DFT results

| formula | symmetry | system | method | calculated band-gap energy [eV] |
|---|---|---|---|---|
| Y3Ag2Ga | C2/m | - | HISS | 0.00 |
| hexagonal PtPd (11-20) surface | P-6m2, hexagonal | d_slab = 6.8 Å | r²SCAN+SOC | 0.00 |